Ir-Ag-Cu-Al compound IrAg2CuAl4 (P3m1, trigonal), O(i)^{0} center, relative to the pure elements, supercell of 32 atoms | PBEsol | defect formation energy -2.14 eV